DFT results

formula & system & functional & remark & electron-impact total ionization cross section (TICS) at 10 eV [Å²] & electron-impact total ionization cross section (TICS) at 12 eV [Å²] & electron-impact total ionization cross section (TICS) at 15 eV [Å²] & electron-impact total ionization cross section (TICS) at 20 eV [Å²] & electron-impact total ionization cross section (TICS) at 30 eV [Å²] & electron-impact total ionization cross section (TICS) at 50 eV [Å²] \\
\hline
gaseous S(OH)2 & name: dihydroxosulfur & binary-encounter-Bethe (BEB) theory on Hartree-Fock orbitals with an ωB97M-V threshold & not checked against measurements & 0.105 & 0.439 & 0.987 & 2.15 & 4.20 & 6.09 \\